1. Nd2BiO (P4/nmm, No. 129): r2SCAN minimum eigenvalue of the electron-phonon resistivity tensor ρe-ph at 300 K 32.53 μΩ-cm, ratio of the largest to the smallest principal resistivity 13.85, electrical resistivity due to phonon scattering at 77 K, calculated with Ziman's formula and the r2SCAN functional 8.76 μΩ-cm, r2SCAN phonon-limited TCR at 300 K 0.361 % per K, Drude relaxation time at 300 K (r2SCAN) 8.8 fs, plasma energy ħω_p (r2SCAN) 3.44 eV
2. La4NdRu4As2P2O6 (I4/mmm): PBEsol minimum eigenvalue of the electron-phonon resistivity tensor ρe-ph at 300 K 21.21 μΩ-cm, ratio of the largest to the smallest principal resistivity 527.11, ρph(77 K) from Ziman's resistivity formula 4.07 μΩ-cm, phonon-limited (1/ρ)(dρ/dT) at T = 300 K 0.386 % per K, τ_Drude(300 K) 23.0 fs, unscreened plasma energy ħω_p calculated with the PBEsol functional 2.59 eV
3. ScZr2B2N2 (R-3m, No. 166), spin-orbit: if heavy: r2SCAN minimum eigenvalue of the electron-phonon resistivity tensor ρe-ph at 300 K 10.19 μΩ-cm, ratio of the largest to the smallest principal resistivity 2.31, ρph(77 K) from Ziman's formula (r2SCAN, with any SOC correction) 0.66 μΩ-cm, temperature coefficient of the phonon-limited resistivity at 300 K (r2SCAN, with any spin-orbit correction) 0.487 % per K, electron Drude lifetime τD at T = 300 K from r2SCAN, with spin–orbit correction if any 17.2 fs, plasma frequency (r2SCAN, with any SOC correction) 4.76 eV
4. GdMnNi3Cu (R3m, No. 160): PBEsol minimum eigenvalue of the electron-phonon resistivity tensor ρe-ph at 300 K 17.92 μΩ-cm, mean spin polarisation of the phonon-limited current -38 %, absolute value of the average spin polarisation of the phonon-limited current 38 %, largest phonon-limited transport spin polarisation along any direction 41 %
5. LaNiGa2 (C2/m, No. 12): r2SCAN minimum eigenvalue of the electron-phonon resistivity tensor ρe-ph at 300 K 50.54 μΩ-cm, ratio of the largest to the smallest principal resistivity 5.44, electrical resistivity due to phonon scattering at 77 K, calculated with Ziman's formula and the r2SCAN functional 14.86 μΩ-cm, r2SCAN phonon-limited TCR at 300 K 0.347 % per K, Drude relaxation time at 300 K (r2SCAN) 5.7 fs, plasma energy ħω_p (r2SCAN) 3.41 eV
6. MnFeCo6 (P4/mmm): PBEsol minimum eigenvalue of the electron-phonon resistivity tensor ρe-ph at 300 K 6.21 μΩ-cm, mean spin polarisation of the phonon-limited current 91 %, absolute value of the average spin polarisation of the phonon-limited current 91 %, largest phonon-limited transport spin polarisation along any direction 91 %
7. Li3Mn4FeNi3CuGe4 (P-43m, No. 215): PBEsol minimum eigenvalue of the electron-phonon resistivity tensor ρe-ph at 300 K 26.50 μΩ-cm, mean spin polarisation of the phonon-limited current 89 %, absolute value of the average spin polarisation of the phonon-limited current 89 %, largest phonon-limited transport spin polarisation along any direction 89 %
8. zirconium nitride (P63/mmc, No. 194), spin-orbit: if heavy: r2SCAN minimum eigenvalue of the electron-phonon resistivity tensor ρe-ph at 300 K 18.27 μΩ-cm, ratio of the largest to the smallest principal resistivity 2.56, ρph(77 K) from Ziman's formula (r2SCAN, with any SOC correction) 2.08 μΩ-cm, temperature coefficient of the phonon-limited resistivity at 300 K (r2SCAN, with any spin-orbit correction) 0.459 % per K, electron Drude lifetime τD at T = 300 K from r2SCAN, with spin–orbit correction if any 29.3 fs, plasma frequency (r2SCAN, with any SOC correction) 2.33 eV
9. SrC3Br (P21/m, No. 11), spin-orbit: if heavy: r2SCAN minimum eigenvalue of the electron-phonon resistivity tensor ρe-ph at 300 K 9.41 μΩ-cm, ratio of the largest to the smallest principal resistivity 260.32, ρph(77 K) from Ziman's formula (r2SCAN, with any SOC correction) 1.85 μΩ-cm, temperature coefficient of the phonon-limited resistivity at 300 K (r2SCAN, with any spin-orbit correction) 0.494 % per K, electron Drude lifetime τD at T = 300 K from r2SCAN, with spin–orbit correction if any 25.8 fs, plasma frequency (r2SCAN, with any SOC correction) 3.66 eV
10. Ni3GaTe2 (R3m, No. 160): r2SCAN minimum eigenvalue of the electron-phonon resistivity tensor ρe-ph at 300 K 14.81 μΩ-cm
11. RuRh3Be16Al4 (P-43m, No. 215): PBEsol minimum eigenvalue of the electron-phonon resistivity tensor ρe-ph at 300 K 17.06 μΩ-cm, ratio of the largest to the smallest principal resistivity 1.00, ρph(77 K) from Ziman's resistivity formula 0.79 μΩ-cm, phonon-limited (1/ρ)(dρ/dT) at T = 300 K 0.528 % per K, τ_Drude(300 K) 32.1 fs, unscreened plasma energy ħω_p calculated with the PBEsol functional 2.99 eV
12. MgZr2N3 (P-3m1), spin-orbit: if heavy: r2SCAN minimum eigenvalue of the electron-phonon resistivity tensor ρe-ph at 300 K 49.01 μΩ-cm, ratio of the largest to the smallest principal resistivity 3.70, ρph(77 K) from Ziman's formula (r2SCAN, with any SOC correction) 8.05 μΩ-cm, temperature coefficient of the phonon-limited resistivity at 300 K (r2SCAN, with any spin-orbit correction) 0.401 % per K, electron Drude lifetime τD at T = 300 K from r2SCAN, with spin–orbit correction if any 3.9 fs, plasma frequency (r2SCAN, with any SOC correction) 4.39 eV
13. LiTi3N4 (Pm-3m): PBEsol minimum eigenvalue of the electron-phonon resistivity tensor ρe-ph at 300 K 19.99 μΩ-cm, ratio of the largest to the smallest principal resistivity 1.00, ρph(77 K) from Ziman's resistivity formula 0.88 μΩ-cm, phonon-limited (1/ρ)(dρ/dT) at T = 300 K 0.509 % per K, τ_Drude(300 K) 10.7 fs, unscreened plasma energy ħω_p calculated with the PBEsol functional 4.78 eV
14. TiV4Al2C3 (R-3m, No. 166): r2SCAN minimum eigenvalue of the electron-phonon resistivity tensor ρe-ph at 300 K 13.94 μΩ-cm, ratio of the largest to the smallest principal resistivity 5.99, electrical resistivity due to phonon scattering at 77 K, calculated with Ziman's formula and the r2SCAN functional 1.06 μΩ-cm, r2SCAN phonon-limited TCR at 300 K 0.481 % per K, Drude relaxation time at 300 K (r2SCAN) 19.6 fs, plasma energy ħω_p (r2SCAN) 3.59 eV
15. Zr2NbBeB5 (P3m1): PBEsol minimum eigenvalue of the electron-phonon resistivity tensor ρe-ph at 300 K 7.56 μΩ-cm, ratio of the largest to the smallest principal resistivity 1.48, ρph(77 K) from Ziman's resistivity formula 0.42 μΩ-cm, phonon-limited (1/ρ)(dρ/dT) at T = 300 K 0.515 % per K, τ_Drude(300 K) 52.1 fs, unscreened plasma energy ħω_p calculated with the PBEsol functional 3.33 eV
16. AlB2-type yttrium diboride, spin-orbit: if heavy: r2SCAN minimum eigenvalue of the electron-phonon resistivity tensor ρe-ph at 300 K 14.10 μΩ-cm, ratio of the largest to the smallest principal resistivity 1.11, ρph(77 K) from Ziman's formula (r2SCAN, with any SOC correction) 1.00 μΩ-cm, temperature coefficient of the phonon-limited resistivity at 300 K (r2SCAN, with any spin-orbit correction) 0.481 % per K, electron Drude lifetime τD at T = 300 K from r2SCAN, with spin–orbit correction if any 12.4 fs, plasma frequency (r2SCAN, with any SOC correction) 5.21 eV